Calculated properties

Q: What does PBE+D3(BJ) give for the point defect In_Al (site 1 of 2) in Ga3AlSb4 (Pm) (substituted fraction x = 1/4)?
A: The calculated gap between filled and empty levels is 0.000 eV.

Q: What does LDA give for the (100) surface of In2Ga3N2As3 (Imm2) (slab thickness = 3.9 Å) (remark: doubtful: it includes the strain energy of another functional's geometry)?
A: The surface energy is 0.62 J/m².